Computed values

Sc4GaSiO [Cmcm] by r²SCAN -> Sc 3d projected DOS at the Fermi level (states/eV per Sc atom) 0.88, Ga 4s projected DOS at the Fermi level (states/eV per Ga atom) 0.011, Ga 4p projected DOS at the Fermi level (states/eV per Ga atom) 0.15, Si 3p projected DOS at the Fermi level (states/eV per Si atom) 0.082, O 2p projected DOS at the Fermi level (states/eV per O atom) 0.022
V4O7F5 [P1] by r²SCAN+U -> effective electron mass m*_e (∥ [111]) 1.7 mₑ, electron effective mass at 19° from the normal to the ac plane 7.8 mₑ, effective electron mass at 25° to the [10−1] direction 16 mₑ
Nb3Mn8In intermetallic [Cm] by r²SCAN -> occupation n_4d per Nb atom 4.4, occupied Nb 4d band center relative to the Fermi level -2.00 eV, occupation n_3d per Mn atom 5.7, occupied Mn 3d band center relative to the Fermi level -2.91 eV, occupation n_5s per In atom 1.2, occupied In 5s band center relative to the Fermi level -6.63 eV
La2Ni3IrP4 [P-4m2] by r²SCAN -> D(E_F) with spin-orbit interaction 0.32 per eV per atom, E_coh with spin-orbit coupling 5.18 eV/atom
Mg5Rh6Ga [Immm] by r²SCAN -> DOS at the Fermi level 0.41 per eV per atom
Fe2Rh [P-3m1] by r²SCAN -> saturation magnetization 2.12 T, degree of spin polarisation at the Fermi energy -19 %
SrMnSi2O6 [C2/c] by r²SCAN+U -> shear modulus 60.1 GPa, Young's modulus 154 GPa, Poisson's coefficient ν 0.28, crystal density 4.04 g/cm^3, K 114 GPa, universal anisotropic index 0.36
thallium calcium neptunium telluride Tl3Ca2NpTe6 [C2/m] by r²SCAN+rVV10 -> theoretical E_g (with SOC) 0.00 eV